With rev-vdW-DF2, we obtain for Zr₄S₆SeTe in No. 156 a formation enthalpy of -1.56 eV per atom.
With HSE06, we obtain for Cu5Al4 in I4/mmm (remark: doubtful: it includes the strain energy of another functional's geometry) a formation enthalpy of -0.15 eV per atom.
With r2SCAN, we obtain for BaAu₂HfSe₄ in No. 23 a formation enthalpy of -1.16 eV per atom.
Calculations on SnSi5Ge6 in C222 with PET-OMat-S (machine-learned potential) yield a formation enthalpy of 0.05 eV per atom.
Calculations on Au₃TeSe₃Br in No. 160 with LDA (remark: doubtful: it includes the strain energy of another functional's geometry) yield a formation enthalpy of 0.10 eV per atom.
Calculations on CaTiCl₆ in No. 148 with SevenNet-l3i5 (machine-learned potential) yield a formation enthalpy of -1.85 eV per atom.
Calculations on Ag₃Sn in No. 194 with SCAN (remark: doubtful: it includes the strain energy of another functional's geometry) yield a formation enthalpy of 0.02 eV per atom. When Ag3Sn (Pmmn) is measured, the formation enthalpy is -16.8 kJ/mol (298 K).
Calculations on CeAu4ZnGa in P4/nmm with PET-OMat-S (machine-learned potential) yield a formation enthalpy of -0.47 eV per atom.